Calculated properties

formula, symmetry, case, method, calculated band gap [eV], experiment
VCr₇, I4/mmm, -, DFT-LDA, 0.00, -
Ta3Ti2W, Cmmm, -, HSE06 hybrid DFT, 0.00, -
ordered Ge₀.₅Si₀.₅O₂, Cmmm, -, r²SCANh, 4.99, -
Ba₃SrTa₂O₉, P3̄m1, -, DFT-LDA, 3.34, -
ordered Na₀.₅Rb₀.₅O, Imm2, -, DFT (PBEsol), 1.79, -
Ti₃PtB₄, Pmmm, -, HSE06 hybrid DFT, 0.00, -
AcZn₂VN₄, I4̄2m, "+2% strain along the [001] axis, no transverse cell relaxation", DFT (PBEsol), 1.05, -
ordered CdIn₁.₅Ga₀.₅O₄, R3̄m, -, HISS, 3.52, -
B1 BaO, -, under biaxial strain of -0.5% in the (110) plane, DFT (PBEsol), 1.80, "unstrained BaO (NaCl structure, Fm-3m): band gap 3.98 eV (2 K, direct, at X)"
Sn₂TeSe₆, C2/m, -, r²SCAN+rVV10, 0.30, -
3R-AgGaO₂, -, [11̄00] axis strained uniaxially by +3%, HSE06 hybrid DFT, 2.01, "unstrained AgGaO2 (α, delafossite, R-3m): band gap 2.38 eV"
Sc3GaN4, Pmmm, -, revPBE0, 2.37, -
Ca2AlTaO6, Fm-3m, on the lattice of Sr2AlTaO6, DD-RSH-CAM, 6.33, -
Cs₂SeF₂Cl₄, I4/mmm, [110] axis strained uniaxially by +1.5%, HSE06 hybrid DFT, 3.58, -
Rb₃Al₂GaBi₃H₃, R3, -, HSE06 hybrid DFT, 0.88, -
YGa2AlN4, Pmm2, -, r2SCAN meta-GGA, 2.02, -
TaRu5Si4, P4/mmm, at 2 GPa, r²SCAN+SOC, 0.00, -
NbV₅, Cmmm, -, AM05, 0.00, -
Au4CaSb2, R-3m, -, r²SCAN+rVV10, 0.00, -
TiIrMgAl, F-43m, -, DFT-LDA, 0.86, -
ordered PbGe₀.₅Sn₀.₅, P3m1, "ε_biax = -2.4% in the (0001) plane, all other strains zero", r²SCAN+SOC, 0.00, -
ordered Zn₀.₂₅Cd₀.₂₅Hg₀.₅Te, P4̄2m, -, DFT (PBEsol), 0.00, -
rhombohedral GeTe, -, -, GLLB-SC, 0.87, optical gap 0.5 eV
ordered BaSe₀.₂S₀.₆Te₀.₂, Cm, -, LMBJ, 2.82, -
InAlSb2, R3m, -, HSE06 hybrid DFT, 1.02, -
CdCN₂, C2/m, -, HSE06 hybrid DFT, 3.60, -
Sc₂Se₃, P2₁/m, -, HSE06 hybrid DFT, 1.87, Sc2Se3 (Fddd): band gap 2.13 eV
Cu4Zr2Se5S, Cm, -, HSE06 hybrid DFT, 1.23, -
Ti₂In, Cmcm, under biaxial strain of -0.75% in the (001) plane, HSE06 hybrid DFT, 0.00, -
Ba₃Sn₂O₇, Cmmm, under biaxial strain of +1% in the (001) plane, r2SCAN meta-GGA, 2.46, -
Zr₆Ta₃Ir₂Rh, Cmmm, -, HSE06 hybrid DFT, 0.00, -
β-Ga2Se3, Cc, +1.6% biaxial strain in the (001) plane, DFT-LDA, 0.90, "unstrained Ga2Se3 (β, Cc): band gap 1.98 eV (300 K, indirect, optical absorption)"